DFT results

a-InGaZnO (In:Ga:Zn = 4:1:1), O atom (neighbours In at 2.07 Å (which has 5 O), In at 2.14 Å (4 O), In at 2.20 Å (6 O); 2.36 Å from the defect) at an O vacancy (charge +2; the missing O was bonded to 4 In; nearest metals In at 2.2 Å, In at 2.5 Å, In at 2.5 Å, In at 2.6 Å and In at 3.1 Å), 1 eV broadening, energy scale calibrated to ZnO's measured peak; r2SCAN with a full core hole (remark: such values missed their lab check; a learned potential made the glass); oxygen K-edge photoabsorption onset (defined by σ reaching 0.25 Mb) 531.28 eV; center of mass of the O K-edge XAS spectrum between 528 and 548 eV 538.13 eV; O K-edge XANES peak energy (peak 1 of 4) 533.7 eV; O K-edge absorption peak energy (2nd of 4 peaks) 536.6 eV; O K-edge absorption peak energy (3rd of 4 peaks) 538.8 eV; photon energy of the 4th of 4 absorption maxima at the oxygen K edge 547.0 eV
the reaction H2O* → OH* + H* on Mo(321) precovered with 2.4 (Cp) per nm², 1.67 nm² cell; harmonic transition-state theory on optB88-vdW//rev-vdW-DF2 (remark: the same calculation in rev-vdW-DF2 missed its lab check on clean surfaces' barriers; the layer has a lower arrangement that the search missed; any barrier to entering the layer is left out); log10 of the reactive sticking coefficient at 300 °C, neglecting site blocking by the layer -0.2
wurtzite AlN (P63mc), Si on Al's site next to Zn on Al's site, charge +1, spin 1/2, about C1 symmetry, nucleus: Al with 4 N at 1.87 to 1.90 Å, 1.9 Å from the atom with the most spin; hybrid DFT (HSE06) (remark: the isotropic part lacks core polarization); smallest-magnitude principal value of the ²⁷Al hyperfine tensor -21.7 MHz; principal ²⁷Al hyperfine coupling of second-largest magnitude -24.3 MHz; ²⁷Al principal hyperfine constant Aii (largest in magnitude) -24.9 MHz
reconstructed bare monoclinic HfO2(001) with O then replaced by 2 F at 11.4 per nm², recoil ejection of HfF4 from the surface, kick along the outward normal to the group HfF4 as a whole with ligands that it shared with its neighbours, which has 2 Hf-O, 1 Hf-F and 4 F-Hf bonds to the surface and whose Hf lies 1.22 Å below the highest atom, 1.06 nm² cell at 0 K; DFT (r2SCAN); ⟨d(Hf-O)⟩ to the surface before the kick 2.03 Å; r(Hf–F) of the bond to the substrate prior to the kick 2.15 Å; ⟨d(F-Hf)⟩ to the surface before the kick 2.13 Å; ⟨d(Hf-F)⟩ within the group before the kick 2.07 Å; net Bader charge on the group before the kick -0.21 e; net atomic charge from Bader analysis of the Hf atom about to be kicked 2.73 e